{"formula": "As2GaIn2P", "sg": "P3m1", "xc": "r2SCAN", "elastic modulus C33 [GPa]": 129.9, "elastic modulus C44 [GPa]": 30.22, "Poisson's ratio (Voigt–Reuss–Hill average)": 0.274, "empirically predicted hardness H_V [GPa]": 5.145, "longitudinal sound velocity v_l (polycrystalline) [km/s]": 4.597, "polycrystalline shear wave velocity [km/s]": 2.566}
{"formula": "InSbSe2Te", "sg": "R3m", "xc": "LDA", "elastic modulus C33 [GPa]": 46.57, "elastic modulus C44 [GPa]": 11.06}
{"formula": "ScCu2GaO4", "sg": "P-3m1", "xc": "PBEsol", "elastic modulus C33 [GPa]": 440.8, "elastic modulus C44 [GPa]": 22.91, "Poisson's ratio (Voigt–Reuss–Hill average)": 0.353, "longitudinal sound velocity v_l (polycrystalline) [km/s]": 6.402, "polycrystalline shear wave velocity [km/s]": 3.053, "Debye characteristic temperature from elastic data [K]": 449.2}
{"formula": "beta-MoSi2", "sg": "P6222", "xc": "r2SCAN", "elastic modulus C33 [GPa]": 448.3, "elastic modulus C44 [GPa]": 156.1, "Poisson's ratio (Voigt–Reuss–Hill average)": 0.202, "longitudinal sound velocity v_l (polycrystalline) [km/s]": 8.349, "polycrystalline shear wave velocity [km/s]": 5.101, "Debye characteristic temperature from elastic data [K]": 707.9, "measured": "MoSi2 (I4/mmm): Debye temperature = 684 K; MoSi2 (tetragonal, I4/mmm): Poisson's ratio = 0.165 (about 95% dense, 5.991 g/cc)"}
{"formula": "silver scandium sulfide AgScS2", "sg": "R3m", "xc": "PBE", "elastic modulus C33 [GPa]": 146.1, "elastic modulus C44 [GPa]": 14.83, "Poisson's ratio (Voigt–Reuss–Hill average)": 0.344, "longitudinal sound velocity v_l (polycrystalline) [km/s]": 4.817, "polycrystalline shear wave velocity [km/s]": 2.352, "Debye characteristic temperature from elastic data [K]": 284.5}
{"formula": "CSi", "sg": "R-3m", "xc": "LDA", "elastic modulus C33 [GPa]": 513.8, "elastic modulus C44 [GPa]": 120.8}
{"formula": "Be3CdS2Se2", "sg": "P3m1", "case": "under 8 GPa", "xc": "PBE", "elastic modulus C33 [GPa]": 223.2, "elastic modulus C44 [GPa]": 26.57}
{"formula": "magnesium zinc cadmium oxide Mg3Zn2CdO6", "sg": "P31m", "xc": "PBEsol+U", "elastic modulus C33 [GPa]": 164.1, "elastic modulus C44 [GPa]": 39.39, "Poisson's ratio (Voigt–Reuss–Hill average)": 0.360, "longitudinal sound velocity v_l (polycrystalline) [km/s]": 6.206, "polycrystalline shear wave velocity [km/s]": 2.902, "Debye characteristic temperature from elastic data [K]": 419.1}